{"compound": "overall reaction W(CO)6(g) + 18 H2(g) → W(s) + 6 CH4(g) + 6 H2O(g)", "method": "rev-vdW-DF2", "remark": "this method missed its lab check, putting depositions too far uphill", "reaction energy (electronic) [eV]": -11.55, "reaction free energy at 200 °C with each gas at 1 bar [eV]": -4.96, "reaction free energy at 300 °C with each gas at 1 bar [eV]": -4.21, "reaction free energy at 400 °C with each gas at 1 bar [eV]": -3.39}
{"compound": "dissociation of adsorbed HCOOH into adsorbed COOH and H on F-precovered Mo(321) (10.8 F atoms per nm²)", "system": "in-plane cell area 1.11 nm²", "method": "harmonic transition-state theory on r²SCAN+rVV10//rev-vdW-DF2", "remark": "the same calculation in rev-vdW-DF2 missed its lab check on clean surfaces' barriers; any barrier to entering the layer is left out", "log10(reaction probability per collision from the gas) at 300 °C, site blocking by the layer ignored": -2.5}
{"compound": "lone calcium atom on a free-standing one-layer 1T-HfS2 membrane with two S vacancies, one in each face and as near each other as possible", "system": "at the top of the penetration barrier", "method": "r²SCAN+rVV10", "remark": "the spin state depends on the k-mesh", "m_Hirshfeld(Ca) [μB]": 0.02, "net spin magnetization [μB]": 2}
{"compound": "Nb4N3", "space_group": "I4/mmm", "system": "Pd impurity, rich limits from the elemental reference phases or the onset of spontaneous vacancy formation, neglecting secondary compound phases", "method": "RPBE on r²SCAN geometries", "remark": "the same calculation in r2SCAN missed its lab check", "Q (V_Nb mechanism, equilibrium, Nb-rich, from the most stable site) [eV]": 4.33, "activation energy for Nb-vacancy-mediated diffusion at equilibrium under N-rich conditions, referenced to the most stable site [eV]": 2.96}
{"compound": "H-terminated In0.5Ga0.5P(001) with 2×2 periodicity", "system": "band of the antisymmetric C-H stretch of CH3 bonded to Zn (2 modes per cell) at the reacting site after the step Zn(CH3)2(g) + H* → ZnCH3* + CH4(g) (at a surface P atom; with one H on each dimer), in-plane cell area of 1.3 nm²", "method": "r²SCAN+rVV10", "remark": "the product may have lower forms", "avg. bond length (stretching bonds) [angstrom]": 1.092, "Cartesian force constant of the bonded pair projected onto the bond axis [eV/Å²]": 30.5}
{"compound": "clean β-Si3N4(0001) slab", "system": "O atom (in C3H7O; bonded to C, and to Si of the surface) of reacted AlMe2(OiPr) (split into Al (on N), 2 × CH3 (on Si) and C3H7O (on Si)), at a coverage of 0.67/nm²", "method": "r²SCAN+rVV10", "remark": "the surface is metastable, as it has a lower form; other products may be lower", "internuclear distance of the oxygen-carbon bond [angstrom]": 1.44, "O–Si bond length to the surface [angstrom]": 1.62, "vertical position with respect to the top non-H surface atom prior to adsorption [angstrom]": 1.2}
{"compound": "gaseous SiH(OH)", "system": "name: hydrido(hydroxo)silicon", "method": "binary-encounter-Bethe (BEB) theory on G0W0 levels//ωB97X-D3(BJ)", "remark": "not checked against measurements", "Maxwellian electron-impact ionization rate coefficient at T_e = 2 eV [m³/s]": 2.9e-16, "Maxwellian electron-impact ionization rate coefficient at T_e = 3 eV [m³/s]": 1.9e-15, "Maxwellian electron-impact ionization rate coefficient at T_e = 5 eV [m³/s]": 1e-14, "Maxwellian electron-impact ionization rate coefficient at T_e = 10 eV [m³/s]": 4.7e-14}
{"compound": "hydroxylated monoclinic HfO2(001) (bridging OH density 7.6 nm⁻²)", "system": "band of the bend of OH bonded to two Hf (the highest in wavenumber of 4 such; one mode per cell) at the reacting site after the step O-H* + HfCl4 → O-HfCl3* + HCl, in-plane cell area of 1.1 nm²", "method": "DFT (PBEsol)", "remark": "such values missed their lab check in r2SCAN+rVV10; the product may have lower forms", "ν̃_harm [1/cm]": 1245}